First-principles data

Calculations on a neutral Mg vacancy (VMg) in intermetallic MgTiPt6 (#123) (pure-element reservoirs, 32-atom supercell) with OFR2 (remark: doubtful: it includes the strain energy of another functional's geometry) yield an E_form of 3.40 eV.
With DFT-r2SCAN, we obtain for a neutral Co antisite on the Cr site (CoCr) in intermetallic TiCrCo2 (#123) (pure-element reservoirs, 32-atom supercell) (remark: doubtful) an E_form of 0.30 eV.
With DFT-r2SCAN, we obtain for a neutral Se vacancy (site 1 of 5) in MgZn6Se5Te2 (R3m) (42-atom cell, from the pure elements) an E_form of 3.94 eV.
With PET-OMat-S (machine-learned potential), we obtain for a neutral Ga antisite on the In site (GaIn) in indium gallium aluminum antimonide (In2Ga4AlSb7) (#44) (pure-element reservoirs, 28-atom supercell) an E_form of -0.08 eV.